Calculated properties

HfZrO4 (Pc), gallium–tantalum complex (Ga_{Hf}–Ta_{Hf}), chemically ordered alloy, most stable configuration at every charge state by HSE06 (remark: the supercell may bias an open shell's anisotropy; its two charges lie on unlike sites or axes; a charge isn't stable at this strain; not checked against measurements) => transition level above the valence band top at +2% biaxial strain in the (001) plane (-1/-2) 4.768 eV
alpha-quartz SiO2, carbon–sulfur complex (C_{Si}–S_{O}), charge-state-specific ground-state geometry by HSE06 (remark: the supercell may bias an open shell's anisotropy; its two charges lie on unlike sites or axes; it may have changed its form; not checked against measurements) => transition level above the valence band top at +2% biaxial strain in the (001) plane (+1/0) 2.127 eV